{"compound": "BaPbHfZrO6", "space_group": "Pmmm, No. 47", "method": "r²SCAN", "density [g/cm^3]": 8.140, "⟨d_NN⟩ [Å]": 2.253, "a [Å]": 4.170, "unit-cell edge length b [Å]": 5.894, "c lattice constant [Å]": 5.895, "mean bond length at the Hf site for 6-fold coordination [Å]": 2.079}